Simulation summary

When Ru(EtCp)2 adsorbed on Si0.5Ge0.5(100)-(2×1), with one Cl on each dimer atom (coverage 0.82 per nm², intact) is calculated with rev-vdW-DF2//r2SCAN+rVV10 (remark: not checked against measurements; the gap nearly closes, so it's sensitive to the cell and method; one random arrangement of the alloy), the adsorption energy (negative if bound) is -0.64 eV.

When an isolated pair of neutral Al and Mo atoms (lowest electronic state found) is calculated with scalar-relativistic r2SCAN, the energy of the next electron configuration found above the lowest (0.2 Å apart) is 0.51 eV, the energy of the next electron configuration found above the lowest (0.25 Å apart) is 0.63 eV, the energy of the next electron configuration found above the lowest (0.3 Å apart) is 0.83 eV, the energy of the next electron configuration found above the lowest (0.6 Å apart) is 0.55 eV, the energy of the next electron configuration found above the lowest (0.7 Å apart) is 0.45 eV and the energy of the next electron configuration found above the lowest (0.8 Å apart) is 0.39 eV.

We ran LAK on r2SCAN geometries on an In atom (bonded to 6 O; 3.97 Å from the defect) at an O vacancy holding two H (charge +2; as one H on metal and a hydroxyl; the missing O was bonded to 3 Ga; nearest metals Ga at 1.8 Å, Ga at 2.4 Å, Ga at 2.8 Å, Ga at 2.9 Å and Ga at 3.1 Å) in amorphous In-Ga-Zn oxide (In:Ga:Zn = 1:4:1) (remark: such values missed their lab check, which had only other elements; a learned potential made the glass) and found that its quadrupole coupling C_Q of ¹¹⁵In is 178 MHz.

We ran transition-state theory on r2SCAN+rVV10 on the reaction O-H* + Si2H6 → O-SiH2(SiH3)* + H2 on amorphous SiO2 with 4.1 OH per nm² (1.45 nm² cell, gas at 10 Pa) (remark: not checked against measurements; one patch of a glass that a learned potential made; the slab has a lower form) and found that its log10 of the prefactor of desorption of the gaseous product in s⁻¹ (250 °C) is 12.0 and its log10 of the rate constant of desorption of the gaseous product in s⁻¹ (250 °C) is 12.6.

When Zn on Si's site next to a vacancy of Si in diamond cubic Si (Fd-3m) (charge -1, spin 1/2, about Cs symmetry, nucleus: Si with 3 Si at 2.36 to 2.41 Å and 1 Zn at 2.76 Å, 3.62 Å from the atom with the most spin, mean of 2 alike) is calculated with HSE (remark: rough, as it's sensitive to the k-mesh; the isotropic part lacks core polarization), the isotropic ²⁹Si hyperfine coupling a is -65.9 MHz and the axial ²⁹Si hyperfine coupling b (A∥ = a + 2b) is -5.75 MHz.

When the gas-phase reaction SnH3(NEtMe) → SnH4 + MeN=CHMe is calculated with ωB97M-V//PBE0-D3(BJ) (remark: not checked against measurements), the reaction enthalpy at 298 K is 58.0 kJ/mol, the Gibbs energy of reaction at 298 K and 1 bar is 16 kJ/mol, the Gibbs energy of reaction at 500 K and 1 bar is -13 kJ/mol and the Gibbs energy of reaction at 700 K and 1 bar is -42 kJ/mol.

We ran G0W0 from r2SCAN + r2SCAN relaxation energies on the Li_Ca defect in calcium fluoride (CaF2) (No. 225) (remark: the carriers may be the host's own; a charge may not be stable; the host's gap may be too narrow; the carriers probably lie mostly on the host's atoms; a doubtful quasiparticle; not converged with the cell's size; not checked against measurements) and found that its transition level above valence band (+1/0) is 1.01 eV.

When nitrogen substituting for oxygen in amorphous indium gallium zinc oxide (In:Ga:Zn = 5:1:3) (at an O site originally bonded to Ga at 1.79 Å, Zn at 1.88 Å, In at 2.10 Å) is calculated with r²SCAN (remark: a learned potential made the glass; not checked against measurements, and a related check on crystals missed; one site in one model), the transition level above valence band (+1/-1) is 1.16 eV.